formula, space group, system, method, enthalpy of formation [eV atom⁻¹], measured
Ba3Zn2O5, C2/m, -, r2SCAN, -2.34, -
tetragonal CuFeO₂ (copper(I) ferrite), No. 92, -, HSE06, -1.20, "CuFeO2 (R-3m): formation enthalpy -127.3 kcal/mol (single crystal, 298 K)"
SmMn2Ge2, P21/m, -, r2SCAN, -0.49, -
orthorhombic In1 Sc3 Se6, No. 33, -, r²SCAN+rVV10, -1.58, -
AuGa3O6, P21/m, -, r2SCAN, -1.56, -
monoclinic Ge2 Mo3, No. 12, -, r2SCAN, -0.06, -
LaAuS, Cmcm, -, r²SCAN+rVV10, -1.65, -
trigonal Ge2 Ir1 O6, No. 164, -, r2SCAN, -1.26, -
rhombohedral C1 N2 Ti4, No. 166, ISPIN = 1, r²SCAN+rVV10, -1.54, -
orthorhombic C5 Mn12 V8, No. 47, -, r2SCAN, -0.25, -
monoclinic Ga1 N5 Si3, No. 12, -, r2SCAN, -1.04, -
triclinic Au2 Si1 Te3, No. 2, ISPIN = 1, r²SCAN+rVV10, -0.01, -
tetragonal Cs5 In1 Te4, No. 121, -, r²SCAN+rVV10, -1.02, -
orthorhombic Co1 Cu2 O5 Sc1, No. 33, -, r²SCAN+U, -1.68, -
tetragonal Cr2 Si2 Th1, No. 139, -, r2SCAN, -0.57, -
CrIr, Pmma, -, r2SCAN, -0.25, -
orthorhombic B3 Cu1 Nb5, No. 26, -, r2SCAN, -0.56, -
cubic Cr1 Ru1 Si1 Ti1, No. 216, -, r2SCAN, -0.57, -
orthorhombic Hg1 O11 Ta4, No. 46, -, HSEsol, -2.67, -
orthorhombic PrH₃ (praseodymium(III) hydride), No. 59, -, r2SCAN, -0.62, -
orthorhombic Ge4 H6 N2 S9 Zn1, No. 24, -, HSE06, -0.45, -
triclinic Ag2 Ca1 S4 W1, No. 2, -, r2SCAN, -0.96, -
WCuSi2, P4/nmm, -, r2SCAN, -0.19, -
monoclinic Cr2 Ni1 Se4, No. 12, -, r²SCAN+rVV10, -0.70, -